Simulation summary

compound; case; method; remark; result
reaction Al(CH3)3I* + Cu* → Al(CH3)2I* + Cu(CH3)* on Al/Cu-terminated η2-CuAl(001) (axes b < c < a); -; rev-vdW-DF2; "this method missed its lab check; the barrier may be too low, as DFT didn't follow the whole path"; E_act vs. separately adsorbed reactants 0.43 eV
the reaction Ir(CH2CHCHCH2)* + O* → Ir* + CH2CHCH(CH2)O* on Ir(100); -; RPBE//rev-vdW-DF2; "the saddle is only one stage's, and another may be higher; DFT didn't follow the whole path"; E_act vs. separately adsorbed reactants 1.93 eV
reaction of adsorbed SiH4 with adsorbed chlorine to form adsorbed SiH3 and adsorbed HCl on Si/Ti-terminated C54-TiSi2(131), with cell axes ordered a < b < c; -; rev-vdW-DF2; "this method missed its lab check; the path's real top is probably higher; probably too high; only an estimate, as no saddle converged; a reactant or product has no intact minimum"; E_act vs. separately adsorbed reactants 1.86 eV
the reaction Ti(CH3)Cl3* + AlH3* → Ti(CH3)Cl2* + AlH3Cl* on Al-terminated Al3Ti(110); -; rev-vdW-DF2; this method missed its lab check; E_act vs. separately adsorbed reactants 0.67 eV
step CH3OH* + O* → CH3O* + OH* on Mo(110) with a preadsorbed O coverage of 10.7 nm⁻²; 1.12 nm² surface supercell; RPBE//rev-vdW-DF2; "the layer has a lower arrangement that the search missed; the layer rearranges into a higher form than its reference, and a lower one may exist"; "E_act vs. separately adsorbed reactants 0.91 eV; ΔEa,app (covered − clean), with gas-phase reference states 1.05 eV"
the reaction TaF5* + Al* → TaF4* + AlF* on Al-terminated Al3Ta(110) precovered with 17.2 Al per nm²; 1.4 nm² cell; RPBE//rev-vdW-DF2; "the barrier may be too low, as DFT didn't follow the whole path; a lower minimum lies just before the saddle; DFT didn't follow the whole path"; E_act vs. separately adsorbed reactants 0.47 eV
the reaction Rh(EtCp)(cod)* + O* → Rh(cod)* + cyclo[C(CH2CH3)CH(O)CHCHCH]* on Rh(100); cod: 1,5-cyclooctadiene; RPBE//rev-vdW-DF2; "an adsorbed state has a lower form, perhaps behind a barrier; only an estimate, as no saddle converged"; E_act vs. separately adsorbed reactants 0.52 eV
TiBr4* + SiI3* → TiBr3* + SiBrI3* on Si-terminated TiSi(210), indexed in the b < c < a setting; -; RPBE//rev-vdW-DF2; "an adsorbate has partly split; close to its periodic image, so may depend on the cell's size"; E_act vs. separately adsorbed reactants 0.88 eV
step CH3CH2OH* + O* → CH3CH2O* + OH* on Ru(0001) with a preadsorbed O coverage of 9.8 nm⁻²; 1.02 nm² surface supercell; r²SCAN+rVV10//rev-vdW-DF2; "the same calculation in rev-vdW-DF2 missed its lab check on clean surfaces' barriers; a lower minimum lies just before the saddle"; E_act vs. separately adsorbed reactants 0.32 eV
reaction Si2H6* + F* → SiH3SiH2* + HF* on Si-terminated IrSi(011) (axes b < a < c) precovered with 5.1 F per nm²; 1.57 nm² surface supercell; RPBE//rev-vdW-DF2; "an adsorbed state may be short-lived; it may split as it lands; the surface itself rearranges; the layer rearranges into a higher form than its reference, and a lower one may exist; the barrier may be too high, as the path starts above the reactants' lowest state; the saddle has no imaginary mode on a rigid slab; DFT didn't follow the whole path"; E_act vs. separately adsorbed reactants 0.96 eV
reaction Al(C2H5)3Cl* + ZrCpCl2* → Zr(C2H5)CpCl2* + Al(C2H5)2Cl* on Al-terminated D023-ZrAl3(110); -; optB88-vdW//rev-vdW-DF2; "the same calculation in rev-vdW-DF2 missed its lab check; further bonds break past the saddle"; E_act vs. separately adsorbed reactants 1.28 eV
reaction NiCp2* + H* → Ni(Cp)* + CpH* on Ni/Si-terminated NiSi(010) (axes b < a < c); -; r²SCAN+rVV10//rev-vdW-DF2; "the same calculation in rev-vdW-DF2 missed its lab check; the path may rise further; a much lower path may exist; only an estimate, as no saddle converged"; E_act vs. separately adsorbed reactants 1.60 eV
reaction Co(Me-amd)2* + H* → Co(Me-amd)* + HMe-amd* on Co(0001); HMe-amd: N,N'-dimethylacetamidine, Me-amd: N,N'-dimethylacetamidinate; optB88-vdW//rev-vdW-DF2; the same calculation in rev-vdW-DF2 missed its lab check; E_act vs. separately adsorbed reactants 1.93 eV
H2* + F* → HF* + H* on the silicon-terminated (110) surface of Mo5Si3; -; RPBE//rev-vdW-DF2; DFT didn't follow the whole path; E_act vs. separately adsorbed reactants 1.08 eV
W(110) surface step W(C6H6)* + O* → W* + cyclo[CH(O)CHCHCHCHCH]*; -; RPBE//rev-vdW-DF2; "an adsorbate's ring lies on the surface, and has nearly left its metal; the barrier may be far too high, as the path may not begin at the reactant's lowest pose; only an estimate, as no saddle converged"; E_act vs. separately adsorbed reactants 2.52 eV
reaction Pt(CH3)3(Cp)* + H* → Pt(CH3)3* + CpH* on Si-terminated PtSi(011) (axes b < a < c) precovered with 2.5 H per nm²; 1.58 nm² surface supercell; optB88-vdW//rev-vdW-DF2; "the same calculation in rev-vdW-DF2 missed its lab check on clean surfaces' barriers; the path may rise further; only an estimate, as no saddle converged"; E_act vs. separately adsorbed reactants 1.29 eV